DFT results

According to rev-vdW-DF2, the CH3CH2NHCH3/Ru(10-15) adsorption system has a shortest bond from adsorbate N to surface Ru of 2.20 Å, a C-C bond length within the adsorbate of 1.52 Å and a longest C-N bond length within the adsorbate of 1.49 Å.